| crystal | system | functional | remark | thermochemical threshold E$_{th}$(0 K) [eV] |
|---|---|---|---|---|
| the gas-phase dissociative electron attachment e⁻ + ZrCp(NMe2)2 → ZrCp(NMe2)⁻ + NMe2 | - | B2GP-PLYP-D3(BJ)//ωB97X-D3(BJ) | not checked against measurements; a ground state's spin is unsure | 3.73 |
| gas-phase DEA reaction Rh(O)H + e⁻ → RhH⁻ + O | - | PBE0-D3(BJ)//ωB97X-D3(BJ) | not checked against measurements | 2.81 |
| dissociative ionization of gaseous RhOF into RhF + O⁺ + 2 e⁻ by electron impact | - | ωB97M-V//ωB97X-D3(BJ) | not checked against measurements | 17.72 |
| gas-phase dissociative electron attachment e⁻ + B(SiMe3)Cl2 → B(SiMe3)Cl⁻ + Cl | - | r2SCAN-D4//ωB97X-D3(BJ) | not checked against measurements; a ground state's spin is unsure | 4.16 |
| gas-phase ion-pair formation e⁻ + TeCl(OMe) → Te(OMe)⁺ + Cl⁻ + e⁻ | - | ωB97M-V//ωB97X-D3(BJ) | not checked against measurements | 7.49 |
| the gas-phase dissociative ionization e⁻ + Zn(SiMe3) → Zn + SiMe3⁺ + 2 e⁻ | - | r2SCAN-D4//ωB97X-D3(BJ) | not checked against measurements | 6.95 |
| gas-phase dissociative electron attachment e⁻ + Si(vinyl)Cl → Si(vinyl) + Cl⁻ | - | B2GP-PLYP-D3(BJ)//ωB97X-D3(BJ) | not checked against measurements | 1.00 |
| the gas-phase ion-pair formation e⁻ + furan → C4H3O⁺ (SMILES [c]1ccoc1) + H⁻ + e⁻ | - | ωB97M-V//ωB97X-D3(BJ) | not checked against measurements | 13.27 |
| gas-phase DEA reaction SiClI + e⁻ → SiCl⁻ + I | - | PBE0-D3(BJ)//ωB97X-D3(BJ) | not checked against measurements | 1.67 |
| dissociative ionization of gaseous CCl$_3$O into CCl$_3$ + O⁺ + 2 e⁻ by electron impact | parent molecule: trichloromethoxy radical | ωB97M-V//ωB97X-D3(BJ) | not checked against measurements; unsure, as CCSD(T) disagrees | 17.48 |
| the gas-phase dissociative electron attachment e⁻ + CoCl2(AsH3) → CoCl(AsH3) + Cl⁻ | - | PBE0-D3(BJ)//ωB97X-D3(BJ) | not checked against measurements | 0.08 |
| gas-phase dissociative electron attachment e⁻ + Zn(NEtMe)2 → Zn(NEtMe) + NEtMe⁻ | - | PBE0-D3(BJ)//ωB97X-D3(BJ) | not checked against measurements | 2.41 |
| the gas-phase dissociative electron attachment e⁻ + iPrCpH → C5H5 (SMILES [C]1=CC=CC1) + iPr⁻ | parent molecule: 1-isopropylcyclopentadiene | CCSD(T)//ωB97X-D3(BJ) | not checked against measurements | 4.71 |
| gas-phase dissociative ionization e⁻ + AuMe(N2) → AuMe⁺ + N2 + 2 e⁻ | - | r2SCAN-D4//ωB97X-D3(BJ) | not checked against measurements | 10.21 |
| ion-pair production in the gas phase (e + WFCl$_4$ → WCl$_4$⁺ + F⁻ + e) | - | B2GP-PLYP-D3(BJ)//ωB97X-D3(BJ) | not checked against measurements | 8.97 |
| the gas-phase dissociative electron attachment e⁻ + AsH2Br → AsHBr + H⁻ | - | PBE0-D3(BJ)//ωB97X-D3(BJ) | not checked against measurements | 2.25 |
| gas-phase dissociative electron attachment e⁻ + ZrCpH → ZrH + Cp⁻ | - | PBE0-D3(BJ)//ωB97X-D3(BJ) | not checked against measurements; a ground state's spin is unsure | 2.89 |
| the gas-phase dissociative ionization e⁻ + BH2(OEt) → BH(OEt)⁺ + H + 2 e⁻ | - | ωB97M-V//ωB97X-D3(BJ) | not checked against measurements | 10.49 |
| gas-phase dissociative ionization e⁻ + AlMe(O2CH) → Al(O2CH)⁺ + CH3 + 2 e⁻ | - | ωB97M-V//ωB97X-D3(BJ) | not checked against measurements | 10.05 |
| gas-phase reaction e + TiCl$_3$(NCO) → NCO⁺ + TiCl$_3$ + 2e | - | ωB97M-V//ωB97X-D3(BJ) | not checked against measurements | 15.42 |
| gas-phase dissociative electron attachment e⁻ + Ge(OH)(hfac) → Ge(hfac) + OH⁻ | hfac: hexafluoroacetylacetonato | B2GP-PLYP-D3(BJ)//ωB97X-D3(BJ) | not checked against measurements | 2.12 |
| SH⁻ formation from SbH$_2$(SH) by gas-phase DEA with loss of neutral SbH$_2$ | - | B2GP-PLYP-D3(BJ)//ωB97X-D3(BJ) | not checked against measurements | 0.29 |
| gas-phase DI channel e⁻ + CH$_2$CN → 2e⁻ + CHCN⁺ + H | parent molecule: cyanomethyl radical | CCSD(T)//ωB97X-D3(BJ) | not checked against measurements | 15.01 |
| gas-phase EI fragmentation pathway Sc(NCO)$_3$ + e⁻ → [Sc(NCO)$_2$]⁺ + NCO + 2e⁻ | - | ωB97M-V//ωB97X-D3(BJ) | not checked against measurements | 11.99 |